We ran rev-vdW-DF2//r2SCAN+rVV10 on the reaction Ru(EtCp)2 → C14H17Ru* + H* (by C-H scission; Ru(EtCp)2 = bis(ethylcyclopentadienyl)ruthenium) on clean (110) surface of tungsten (A = 1.13 nm² per cell) (remark: not checked against measurements) and found that its ΔE_rxn (separated reactants → adsorbed products) is -4.37 eV.
We ran r2SCAN with a full core hole on an O atom (neighbours In at 2.11 Å (which has 5 O), In at 2.22 Å (6 O), In at 2.23 Å (6 O), In at 2.26 Å (6 O)) in amorphous In2O3 (defect-free, quenched sample 1, 1 eV broadening, energy scale calibrated to ZnO's measured peak) (remark: not checked against measurements; a learned potential made the glass) and found that its maximum cross-section σ_max of the 1st of 2 O K-edge absorption peaks is 1.13 Mb and its X-ray absorption cross-section σ at the 2nd of 2 O K-edge peaks is 0.75 Mb.
When an isolated slab with 5 metal-atom layers built from bulk P21/c Hf0.5Zr0.5O2 in the (111) orientation (Hf and Zr alternating plane by plane, 2 surface O swapped for 2 F apiece on each side of a cell of area 49 Å²) is calculated with r2SCAN+rVV10 (remark: not checked against measurements), the surface energy σ (mean of both faces, relative to the crystal and free HF and H2O at 0 K) is 0.17 J/m^2, the relative energy ΔE with the bulk m-phase (P21/c) and isolated HF and H2O at 0 K as reference states is 51.6 meV per cation, the reaction energy ΔEr of the pristine film with HF, releasing H2O, per O replaced by 2 F (negative if favourable) is -2.255 eV, the magnitude of the vacuum potential step across the slab is 0.06 eV and the change in ionization potential relative to the bare film (from the bulk VBM, averaged over both surfaces) is 1.21 eV.
When Sb on the N site (SbN) in wurtzite GaN [P6_3mc] (M_tot = 2 μ_B at q = +2, M_tot = 1 μ_B at q = +1) is calculated with DD-r2SCAN (remark: the spin is unsure; from an extrapolated curve; such barriers missed their lab check, and real ones can be far lower), the ΔEb for electron capture, q = +2 (classical, from potential energy curves along the configuration coordinate) is 2.42 eV and the height of the crossing point above the initial-state minimum in the configuration coordinate diagram, hole capture at q = +1 is 0.05 eV.
We ran ωB97X-D3(BJ) on the gas-phase silylation Ir(MeCp)(cod) + SiH4 → Ir(SiH3)(cod) + MeCpH (MeCpH: 1-methylcyclopentadiene, cod: 1,5-cyclooctadiene) and found that its reaction entropy change ΔS at 298 K and a pressure of 1 bar is 64.3 J/(mol K) and its zero-point energy difference (products minus reactants) is 2.4 kJ/mol.
When the reaction CHOH* → CH* + OH* on Ru/Si-terminated CsCl-type RuSi(110) is calculated with r2SCAN+rVV10//rev-vdW-DF2 (remark: the same calculation in rev-vdW-DF2 missed its lab check), the Ea from the adsorbed reactant is 0.89 eV.
When free-standing pristine graphene, at 6% biaxial tension is calculated with r2SCAN+rVV10, the work function is 4.75 eV.
When Pt on the Si site (PtSi) in β-Si3N4 (M_tot = 0 μ_B at q = -2, M_tot = 1 μ_B at q = -3) is calculated with DD-r2SCAN (remark: the spin is unsure; such barriers missed their lab check, and real ones can be far lower), the ΔEb for electron capture, q = -2 (classical, from potential energy curves along the configuration coordinate) is 1.95 eV, the Marcus electron-capture barrier, q = -2 is 0.49 eV and the Marcus barrier for hole capture in charge state -3 is 1.88 eV.
When a single Pd adatom on Co(0001) is calculated with transition-state theory on r2SCAN+rVV10 with RPBE's prefactor (remark: this method missed its lab check on barriers; only a scale, as the barrier is under 3 kT), the site-to-site jump frequency per path along the easiest direction at 250 °C is 1.5e+11 s⁻¹ and the site-to-site jump frequency per path along the easiest direction at 400 °C is 2.5e+11 s⁻¹.
We ran B3LYP-D4/C-PCM on the breaking of the silicon-silicon bond in SiH(SiH3)2-SiH3 (a molecular model of silicon) by the H2F3⁻ ion in water (3 additional explicit water molecules, 1 M etchant, associative mechanism) (remark: this method missed its lab check) and found that its ΔG(lower → upper point) at T = 25 °C using the barrier-determining pair from ωB97M-V is 132.6 kJ/mol.
When NbPtGe [Pnma] (r²SCAN geometry, b < a < c setting) is calculated with LAK, the G/A (ballistic) across (001) is 0.394 ×10¹⁵ S/m², the G/A (ballistic) across (100) is 0.360 ×10¹⁵ S/m², the G/A (ballistic) across (010) is 0.362 ×10¹⁵ S/m², the G/A (ballistic) across (110) is 0.354 ×10¹⁵ S/m², the G/A (ballistic) across (101) is 0.375 ×10¹⁵ S/m² and the G/A (ballistic) across (011) is 0.359 ×10¹⁵ S/m².
When a pair made of Ga on the Si site and a C monovacancy (GaSi–VC) in 4H-SiC [P6_3mc] (hexagonal (h) Si site and quasicubic (k) C site, spin moment 1 μB (q = 0) and 0 μB (q = -1), metastable at q = 0) is calculated with DD-r2SCAN, the total mass-weighted distortion ΔQ (0/-1) is 2.18 amu^½ Å and the maximum atomic displacement between charge states 0 and -1 is 0.17 Å.
When the reaction [C5H9O2]* + MoO2Cl2 → Cl* + [C5H9O2]MoO2Cl* at a full inhibitor layer of pivalic acid (bound by tBuCOOH → C5H9O2* + ½ H2; 3.9 per nm²) on bare TiN(100) (1.78 nm² cell, gas at 10 Pa) is calculated with transition-state theory on optB88-vdW//r2SCAN+rVV10 (remark: not checked against measurements; from a constrained structure, not a true saddle; its electronic state is in doubt; the reference layer relaxed to a lower form; with estimated vibrations), the log10 of the fraction of impinging molecules that react at 400 °C is -27.9.
We ran B3LYP-D4/C-PCM on the first transition state in the aqueous cleavage of the In-O bond of In(OH)2(H2O)-OSn(OH)3 (a cluster model of an oxide of In, Ga, Zn or Sn, such as IGZO or ITO) by HF with H3O⁺ (3 further explicit waters, etchant at 1 mol/L, its parts already together, a path on which the metal first binds the new group; at this point: In-F forms) and found that its In-O bond distance (bond to the leaving group) is 2.121 Å, its imaginary frequency magnitude is 102 cm⁻¹, its d(In–F) of the forming bond is 2.835 Å and its attack angle relative to the bond to the leaving group is 81 °.
We ran RPBE//rev-vdW-DF2 on AlCl2I(ads) → AlClI(ads) + Cl(ads) on IrAl(110) with mixed Al/Ir termination (remark: the saddle has no imaginary mode on a rigid slab; the saddle is mainly another motion than the bond's breaking) and found that its Ea from the adsorbed reactant is 0.49 eV and its apparent activation barrier, referenced to the gas-phase reactant is -1.08 eV.
We ran r2SCAN+rVV10 on wurtzite Al0.75Sc0.25N with B on 4.17% of the cation sites (stress-free, one quasi-random Al34Sc12B2N48 cell, uniform polarization reversal through the layered hexagonal structure) (remark: this method missed its lab check; real films switch at far lower fields) and found that its Ec,int from the path's maximum slope, forward direction is 17.0 MV/cm and its intrinsic coercive field for backward switching, from the steepest slope of the energy path is 16.6 MV/cm.
We ran r2SCAN on Hf on Ga's site in InGaZnO4 [P2/m] (Ga and Zn ordered in rows, charge +1, atom: O with 1 Ga at 1.90 Å, 2 Zn at 2.04 Å and 1 Hf at 2.18 Å, 2.2 Å from the defect) and found that its net Bader charge on O in the ground state is -1.33 e and its change in O Bader charge relative to the perfect crystal is -0.03 e.
When self-trapped holes (a peroxide at charge +2) in amorphous In-Ga-Zn oxide (In:Ga:Zn = 4:2:3) (on atoms within a few Å of an O site at the top of the valence band, originally bonded to Ga at 1.83 Å, Zn at 1.89 Å, Zn at 1.92 Å, Fermi level at the conduction band minimum, against the perfect film) is calculated with r2SCAN (remark: a learned potential made the glass; not checked against measurements, and a related check on crystals missed; a single hole may be bound too weakly; one site in one model; the holes would rather be in the valence band), the defect formation energy, q = +1 is 1.12 eV.
When an O atom (bonded to 3 In and 1 Zn; 3.04 Å from the defect) at an O vacancy holding two H (charge 0; as two H on metals; the missing O was bonded to 2 In and 1 Zn; nearest metals Zn at 1.9 Å, In at 2.0 Å, In at 2.1 Å, In at 3.1 Å and In at 3.4 Å) in non-crystalline In-Zn oxide of metal composition In:Zn = 1:1 is calculated with LAK on r2SCAN geometries (remark: such values missed their lab check; a learned potential made the glass; includes a lasting rearrangement of the glass; the sign means little, as η is near 1), the oxygen-17 quadrupolar coupling C_Q is -1.63 MHz.
When outward diffusion of H at the Cu(111) surface (2.0 H atoms/nm², from its most stable site 2.15 to 4.3 Å deep to that up to 2.15 Å deep) is calculated with BEEF-vdW on rescaled rev-vdW-DF2 geometries, the energy barrier for the entire pathway, neglecting zero-point vibrational energy is 0.31 eV.
We ran HSE06 (relaxed in HSE06) on O_i in a-In-Ga-Zn-O (In:Ga:Zn = 3:1:2) (site with a peroxide local minimum at q = 0, O–cation distances 2.15 Å (In) and 2.17 Å (In) at one end, 2.00 Å (Zn) and 2.26 Å (In) at the other) (remark: a learned potential made the glass; not checked against measurements, and a related check on crystals missed; one site in one model) and found that its effective two-electron correlation energy (U_eff) is -0.54 eV.
We ran r2SCAN on SiGe (F-43m) with a substitutional antimony concentration of 1.5×10²¹ cm⁻³ (6.25% of the germanium sublattice) (chemically ordered alloy, periodic neutral impurities, r2SCAN lattice of the undoped host, spin-orbit coupling neglected) (remark: not checked against measurements; the sampled k-points may miss some valleys) and found that its Fermi energy EF above the conduction-band minimum (CBM) is 0.358 eV.
We ran r2SCAN + transition-state theory with a kT/h prefactor on an O vacancy near the interface of Hf0.5Zr0.5O2/SiO2 on Si(001) (0.1 Å into the amorphous SiO2 from interface 2, the first interface of SiO2 with Hf0.5Zr0.5O2, total charge 0, reaction: the O vacancy + H2 → 2 H on its cations) (remark: one path at one site in one model; not checked against measurements) and found that its log10 of the ZPE-corrected forward rate constant in s⁻¹ at 125 °C is 9.5, its log10 of the ZPE-corrected forward rate constant in s⁻¹ at 400 °C is 11.1, its decadic logarithm of the ZPVE-corrected rate constant of the reverse reaction in s⁻¹ at 125 °C is -18.1 and its decadic logarithm of the ZPVE-corrected rate constant of the reverse reaction in s⁻¹ at 400 °C is -5.2.
When the decomposition of CHNH* into HCN* and H* over Si/Ti-terminated TiSi2(131) in the C54 phase (lattice constants ordered a < b < c) is calculated with harmonic transition-state theory on r2SCAN+rVV10//rev-vdW-DF2 (remark: the same calculation in rev-vdW-DF2 missed its lab check on barriers), the 200 °C forward rate constant, log10(k/s⁻¹) is 2.9, the 300 °C forward rate constant, log10(k/s⁻¹) is 4.7 and the 400 °C forward rate constant, log10(k/s⁻¹) is 6.0.
When rock salt-type GaN:Mg,Si (12.5% Mg, 12.5% Si, relative to all cations) (σ = 0, single SQS configuration, Ga36Mg6Si6N48) is calculated with r2SCAN+rVV10, the effective coordination number (ECN) of Ga is 5.8, the average bond length of Ga is 2.094 Å, the effective coordination number (ECN) of Si is 5.8, the average bond length of Si is 1.938 Å, the effective coordination number (ECN) of Mg is 5.9 and the average bond length of Mg is 2.164 Å.
When a vacancy of Si next to interstitial H in zinc-blende SiGe [F-43m] (an ordered alloy, charge -1, spin 1, about C3v symmetry, nucleus: Ge with 4 Si at 2.40 to 2.42 Å, 4.09 Å from the atom with the most spin, mean of 6 alike) is calculated with r2SCAN on HSE06 geometries (remark: the isotropic part lacks core polarization), the isotropic component of the germanium-73 hyperfine tensor is -5.00 MHz and the b(⁷³Ge) (hyperfine tensor with A∥ = a + 2b) is -0.95 MHz.
When ytterbium-doped AlN, rocksalt phase, doping level 8.33% of cation sites (σ = 0, single SQS configuration, Al44Yb4N48) is calculated with r2SCAN+rVV10, the effective coordination number (ECN) of Al is 5.9, the average bond length of Al is 2.038 Å, the effective coordination number (ECN) of Yb is 6.0, the average bond length of Yb is 2.208 Å, the effective coordination number (ECN) of N is 5.8 and the average bond length of N is 2.047 Å.
When the reaction MoH(NH3)Cp2* → MoH(NH2)Cp2* + H* on Mo/N-terminated β-Mo2N(001) is calculated with optB88-vdW//rev-vdW-DF2 (remark: the same calculation in rev-vdW-DF2 missed its lab check), the Ea from the adsorbed reactant is 1.14 eV.
When MoOI3* dissociation to MoOI2* + I* at the (110) surface of molybdenum is calculated with optB88-vdW//rev-vdW-DF2 (remark: this method puts whole depositions too far uphill), the reaction energy for separately adsorbed reactants and products is -0.25 eV.
We ran r2SCAN on FeB-type TiSi(010) with a flat, clean surface (primitive surface cell) and found that its top interlayer relaxation Δd12 (negative = contraction) is -2.9 %.
We ran r2SCAN+rVV10//rev-vdW-DF2 on solid Zr2(C8H13O3)2(OiPr)6 (C8H13O3 has SMILES CC([O-])=CC(=O)OC(C)(C)C) (molecular crystal, space group P-1, Z = 2 in the primitive cell) (remark: the same calculation in rev-vdW-DF2 missed its lab check on differences between like compounds; melting and decomposition are ignored; a very soft mode may overstate the entropy and pressure) and found that its log₁₀(P_sat/Pa) at 25 °C is -10.1, its log₁₀(P_sat/Pa) at 125 °C is -1.8, its log₁₀(P_sat/Pa) at 175 °C is 0.9, its log₁₀(P_sat/Pa) at 225 °C is 3.0 and its T_sub(P_vap = 1 Torr) is 476 K.
When acetic acid-induced Si–O scission in Si(OH)2F-OSi(OH)3 (a cluster mimicking SiO2) in aqueous medium (3 additional explicit water molecules, 1 M etchant, associative mechanism) is calculated with B3LYP-D4/C-PCM (remark: this method missed its lab check), the ΔG(lower → upper point) at T = 25 °C using the barrier-determining pair from ωB97M-V is 71.6 kJ/mol.